{"formula": "Rb2SrSn2S4", "sg": "No. 12", "xc": "DFT-PBEsol", "effective mass of electrons [mₑ]": 0.39}
{"formula": "zinc-blende Si0.5Ge0.5", "case": "-2.4% strain applied along the [001] axis", "xc": "DFT-PBEsol", "elastic strain energy [meV atom⁻¹]": 4.120, "uniaxial stress σ (positive in tension) [GPa]": -2.533}
{"formula": "Ir4Sb4TeS3", "sg": "No. 146", "xc": "LAK", "hole effective mass (harmonic mean over directions) [mₑ]": 0.533, "median photon energy of the optical transitions [eV]": 3.835}
{"formula": "Cr4Fe2AlGa", "sg": "No. 59", "case": "(010)-plane biaxial strain: -3%", "xc": "DFT-r2SCAN", "mean biaxial stress (tension positive) [GPa]": -17.11, "N(E) within ~0.4 eV of E_F [states/eV per atom]": 0.675}
{"formula": "K2AlGaSe4", "sg": "No. 1", "xc": "AM05", "remark": "doubtful: it includes the strain energy of another functional's geometry", "enthalpy of formation [eV per atom]": -1.1}
{"formula": "Al3GaBP5", "sg": "No. 8", "case": "+2% [001] uniaxial strain, lateral dimensions fixed", "xc": "DFT-HSE06", "calculated E_g (direct) [eV]": 1.881, "elastic strain energy [meV atom⁻¹]": 3.708, "uniaxial stress σ (positive in tension) [GPa]": 3.244}
{"formula": "HgCd5S2Te4", "sg": "P3m1", "xc": "TASK", "hole effective mass (harmonic mean over directions) [mₑ]": 0.295}
{"formula": "C48H20Cl4", "sg": "P-1", "case": "at 2 GPa", "xc": "HSE06+D3(BJ)", "calculated band-gap energy [eV]": 2.5}
{"formula": "C26H26Br2N2S3", "sg": "No. 2", "xc": "PET-MAD-S 1.6+D3(BJ) (machine-learned potential)", "enthalpy of formation [eV per atom]": 0.0}
{"formula": "In3Ga2Sb4As", "sg": "No. 119", "xc": "DFT-r2SCAN", "volume [Å^3/atom]": 31}
{"formula": "Zn3PbTe4", "sg": "No. 215", "case": "same cell size and shape as Cd3PbTe4", "xc": "DFT-PBEsol", "average nearest-neighbor distance [angstrom]": 2.859, "⟨d_NN⟩ (Zn site, 4-fold coordination) [angstrom]": 2.816}
{"formula": "ZrSn2PtSe8", "sg": "No. 10", "case": "at a pressure of 1 GPa", "xc": "r²SCAN+D3(BJ)", "calculated band-gap energy [eV]": 0.4}
{"formula": "BaMgCu5P2", "sg": "No. 123", "xc": "DFT-r2SCAN", "remark": "doubtful: it includes the strain energy of another functional's geometry", "enthalpy of formation [eV per atom]": -0.4}
{"formula": "ZrTaRu2", "sg": "P4/mmm", "case": "+1.2% uniaxial strain along [100]", "xc": "DFT-HSE06", "calculated band-gap energy [eV]": 0.0}
{"formula": "VSe", "sg": "No. 194", "case": "(10-10)-plane biaxial strain: +1.2%", "xc": "MACE-MPA-0 (machine-learned potential)", "remark": "not the ground state", "elastic strain energy [meV atom⁻¹]": 0.721, "mean biaxial stress (tension positive) [GPa]": 0.550}
{"formula": "TaV2C2", "sg": "No. 71", "case": "same cell size and shape as ZrV2C2", "xc": "DFT-HSE06", "calculated band-gap energy [eV]": 0.0}